First-principles data

| Formula | Symmetry | Case | Functional | Remark | Result | measured |
|---|---|---|---|---|---|---|
| (010) ordered Mg0.75Zn0.25O surface | C2/m, monoclinic | slab thickness = 4.5 Å | RPBE | - | conduction band minimum below the vacuum level 3.36 eV | - |
| (100) ordered Mg0.5Zn0.5F2 surface | Cmmm, orthorhombic | slab thickness = 16.8 Å | GGA-PBE | - | calculated VBM–CBM gap 4.26 eV | - |
| (100) tetragonal hafnia surface | - | slab thickness = 8.9 Å | HSE03 | - | calculated VBM–CBM gap 4.37 eV | bulk HfO2 (monoclinic, P21/c): band gap = 5.7 eV |
| MnBi2Te4 | R-3m | neutral Mn vacancy, 28-atom cell, from the pure elements | PET-OMat-S (machine-learned potential) | doubtful: it includes the strain energy of another functional's geometry | formation energy E_f -0.15 eV | - |
| Sb2Te2S | - | sheet | PET-MAD-S 1.6 (machine-learned potential) | - | enthalpy of formation -0.12 eV atom⁻¹ | - |
| Pb3Bi5SbTe12 | - | sheet | r²SCAN | - | electron band mass 0.11 mₑ | - |
| HfWIr2O8 | Pmmm, orthorhombic | - | GGA-PBEsol | - | density of states within about 0.4 eV of the Fermi energy 0.400 states/eV per atom | - |
| CdAsP | I2_12_12_1, orthorhombic | - | GGA-PBEsol | - | enthalpy of formation -0.05 eV atom⁻¹ | - |
| TiNbW2S4Se4 | P-6m2, hexagonal | - | GGA-PBEsol | - | density of states within about 0.4 eV of the Fermi energy 0.414 states/eV per atom | - |
| Ru2Pt | R32 | - | MS2 | - | density of states within about 0.4 eV of the Fermi energy 1.118 states/eV per atom | - |
| ScYSi2O7 | C2, monoclinic | neutral interstitial Li atom, 33 atoms per supercell | GGA-PBE | - | calculated max. energy gap near EF 4.854 eV; calculated energy of the lowest unoccupied state relative to the highest occupied state 0.000 eV | - |
| (010) Y2Re2AlSb surface | Amm2, orthorhombic | slab thickness = 8.4 Å | r²SCAN | - | E_surf 1.70 J/m^2 | - |
| OsPt4 | R-3m | neutral Pt vacancy (next to 12 Pt), 35-atom cell | r²SCAN | - | density of states within about 0.4 eV of the Fermi energy 1.077 states/eV per atom | - |
| Ga2Al3AsSb4 | Cm, monoclinic | neutral As-on-Al antisite (site 2 of 3), 30-atom cell, μi = μi(pure element) | PBEsol+D3 | doubtful: it includes the strain energy of another functional's geometry | formation energy E_f 1.48 eV | - |
| NbWS4 | - | neutral S vacancy (next to 2 Nb and 1 W) in a sheet, 36-atom cell | r²SCAN | doubtful | E_vac − EF 5.93 eV | - |
| ordered Sn0.5Si0.5 | Pmma, orthorhombic | - | GGA-PBE | - | a-axis length 4.216 angstrom; lattice constant b 4.294 angstrom; c-axis length 6.107 angstrom; ρ 4.410 g/cm3; mean nearest-neighbour (NN) spacing 2.540 angstrom; smallest separation between two non-hydrogen atoms 2.459 angstrom | - |
| ordered Ga0.8Al0.2As | Cm, monoclinic | neutral Ga-site vacancy (site 1 of 4), 30 atoms per supercell | GGA-PBEsol | - | average outward relaxation of the first-neighbor shell around the defect -0.290 angstrom; maximum host-atom displacement 0.331 angstrom | - |
| HfZrO4 | P21 | (001) surface, 5.2 Å film | GGA-PBEsol | - | mean nearest-neighbour (NN) spacing 1.976 angstrom; extent of the slab's atomic coordinates along the surface normal 4.284 angstrom; min. internuclear distance 1.929 angstrom | - |
| Cd3Br2Cl4 | P-1 | - | PBE+D3(BJ) | - | ⟨ε∞⟩ 3.666; n_avg (long-wavelength limit, mean over directions) 1.915 | - |
| Li4SnGe3N4O4 | P1, triclinic | - | PBE+D3 | - | calculated VBM–CBM gap 2.86 eV | - |
| ordered Ge0.7Sn0.1Si0.2 | Imm2, orthorhombic | - | PET-OMat-S (machine-learned potential) | - | aggregate compressional wave velocity VP 4.913 km/s; isotropic aggregate VS 2.972 km/s; Debye temperature (elastic) 337.9 K | - |
| (110) ordered Hf0.5Ti0.5C surface | P4/mmm, tetragonal | slab thickness = 4.5 Å | r²SCAN | doubtful | E_vac − EF 3.37 eV | - |
| InGa2Al3P6 | Cm, monoclinic | Si replacing Ga (site 2 of 2), on 1 of 6 sublattice sites | GGA-PBEsol | doubtful | energy of substitution 1.15 eV | - |
| Ge2CO2 | I-4m2 | neutral O vacancy, under -0.5% of biaxial strain in the (001) plane (on the ordered crystal's own axes), 25-atom cell, from the pure elements | SevenNet-0+D3(BJ) (machine-learned potential) | - | formation energy E_f 2.74 eV | - |